compound  case  method  remark  harmonic wavenumber [cm-1]
a-SiO2 (4.1 OH/nm²)  band of the bend of OH bonded to Si (mixed with the twist of CH2 bonded to C and N; the highest in wavenumber of 3 such; one mode per cell) at the reacting site after the step O-H* + SiMe3(NC4H8) → O-SiMe2(NC4H8)* + CH4, cell area 1.5 nm²  rev-vdW-DF2  such values missed their lab check in r2SCAN+rVV10; one small patch, and a learned potential made the glass; the product may have lower forms  1273
bare Ru(0001)  band of the bend of CH bonded to two C and Ru (mixed with the bend of CH bonded to two C and two Ru; the 2nd highest in wavenumber of 6 such; one mode per cell) at the reacting site before the step C5H5* → C5H4* + H* (earlier: Cp is adsorbed alone), 1.0 nm² cell  rev-vdW-DF2  such values missed their lab check in r2SCAN+rVV10  1210
Si3N4 (amorphous, surface NH2: 4.3 nm⁻², surface NH: 4.3 nm⁻²)  band of the Si-N stretch of NH bonded to two Si (mixed with the Si-N stretch of NH2 bonded to Si; one mode per cell) at the reacting site before the step N-H* + Hf(NMe2)4 → N-Hf(NMe2)3* + HNMe2, cell area 1.2 nm²  GGA-PBEsol  such values missed their lab check in r2SCAN+rVV10; one small patch, and a learned potential made the glass  875